DFT (PBE) run on InAlO3 (space group R32) finished: formation energy = -2.16 eV atom⁻¹
DFT-LDA run on MgMn6Sn6 (space group P6/mmm) (remark: doubtful: it includes the strain energy of another functional's geometry) finished: formation energy = 0.21 eV atom⁻¹
DFT (PBE) run on CoNiAl2 (space group P4/mmm) finished: formation energy = -0.63 eV atom⁻¹
DFT (PBEsol) run on Hg2ZnTe3 (space group Imm2) (remark: doubtful: it includes the strain energy of another functional's geometry) finished: formation energy = -0.24 eV atom⁻¹
vdW-DF run on PtMo3Te5Se3 (space group Pm) (remark: doubtful: it includes the strain energy of another functional's geometry) finished: formation energy = -0.15 eV atom⁻¹
optB86b-vdW run on HfSnS2Se2 (space group Pm), 2D sheet, number of layers: 1 (remark: doubtful: it includes the strain energy of another functional's geometry) finished: formation energy = -0.87 eV atom⁻¹
MACE-MPA-0 (machine-learned potential) run on HfTi2ZrSe7Te, 2D sheet finished: formation energy = -1.17 eV atom⁻¹
DFT-LDA run on SnSi5Ge6 (space group Pm) (remark: doubtful: it includes the strain energy of another functional's geometry) finished: formation energy = 0.04 eV atom⁻¹
DFT (PBEsol) run on Na4Li2CdBr8 (space group I4/mmm) finished: formation energy = -1.52 eV atom⁻¹
DFT-LDA run on Bi3TeSe2 (space group P3m1) (remark: doubtful: it includes the strain energy of another functional's geometry) finished: formation energy = -0.25 eV atom⁻¹
DFT (PBEsol) run on zirconium monogermanide (space group Fm-3m) finished: formation energy = -0.81 eV atom⁻¹
DFT-LDA run on Sc2AlGa3N6 (space group C2/m) finished: formation energy = -1.18 eV atom⁻¹
DFT (PBEsol) run on RbK5Cl6 (space group C2/m) finished: formation energy = -2.00 eV atom⁻¹
DFT-LDA run on Si7Ge (space group R3) finished: formation energy = 0.14 eV atom⁻¹
r2SCAN meta-GGA run on ScPdZn (space group Cmcm) finished: formation energy = -0.75 eV atom⁻¹
SevenNet-l3i5+D3(BJ) (machine-learned potential) run on LiBeP (space group P4/nmm) finished: formation energy = -0.63 eV atom⁻¹
DFT (PBEsol) run on In6As3SbP2 (space group P31m) finished: formation energy = -0.16 eV atom⁻¹
PET-OMAD-S (machine-learned potential) run on HfSiC2 (space group P3m1) finished: formation energy = -0.07 eV atom⁻¹
PBE+D3(BJ) run on HfSSe (space group P3m1), 2D sheet, number of layers: 1 finished: formation energy = -1.42 eV atom⁻¹
rVV10 run on tetradymite-type Sb2SeTe2 (space group R-3m) finished: formation energy = -0.18 eV atom⁻¹
PW91 run on Na2MgCl4 (space group Pbam) (remark: doubtful: it includes the strain energy of another functional's geometry) finished: formation energy = -1.89 eV atom⁻¹
DFT (PBEsol) run on hafnium germanate (space group Pmn21) finished: formation energy = -2.55 eV atom⁻¹
PBE+D3(BJ) run on lanthanum tritelluride (space group Cmcm), 2D sheet, number of layers: 1 finished: formation energy = -1.02 eV atom⁻¹
SevenNet-0 (machine-learned potential) run on Na3ICl2 (space group C2/c) finished: formation energy = -1.68 eV atom⁻¹
DFT (PBE) run on Ge3ZnO4 (space group Cmmm) finished: formation energy = -0.76 eV atom⁻¹
MACE-MPA-0 (machine-learned potential) run on Sr2HfSnO6 (space group I4/m) finished: formation energy = -2.98 eV atom⁻¹
PET-OMat-S (machine-learned potential) run on Cu2AgTaS2Te2 (space group P2) finished: formation energy = -0.44 eV atom⁻¹
r2SCAN+rVV10 run on Ta3Nb2 (space group C2/m) (remark: doubtful: it includes the strain energy of another functional's geometry) finished: formation energy = 0.04 eV atom⁻¹
PET-OMAD-S (machine-learned potential) run on Nb2CN (space group Pmmn) finished: formation energy = -0.94 eV atom⁻¹
PET-OMat-S (machine-learned potential) run on Mg4Cd2P2ICl5 (space group I4/mmm) finished: formation energy = -1.12 eV atom⁻¹
PET-OMat-S (machine-learned potential) run on Hf2TaSi9C12 (space group P31m) finished: formation energy = -0.10 eV atom⁻¹
DFT (PBEsol) run on NbRu2Al (space group P4/mmm) (remark: doubtful: it includes the strain energy of another functional's geometry) finished: formation energy = -0.56 eV atom⁻¹